Simulation summary

We ran LAK ΔSCF on r²SCAN geometries on an O atom (neighbours Ga at 1.93 Å (which has 4 O), Ga at 2.00 Å (6 O), In at 2.23 Å (5 O), In at 2.55 Å (5 O); 2.48 Å from the defect) at an O vacancy (charge 0; the missing O was bonded to 1 In, 1 Ga and 2 Zn; nearest metals Zn at 1.8 Å, Ga at 1.9 Å, In at 2.0 Å, Zn at 2.5 Å and Zn at 3.7 Å) in InGaZnO4 quenched into the amorphous state at 270 K ps⁻¹ (remark: not checked against measurements; a learned potential made the glass) and found that its core-level O 1s binding-energy shift (relative to its element's mean in the defect-free film) is -0.49 eV.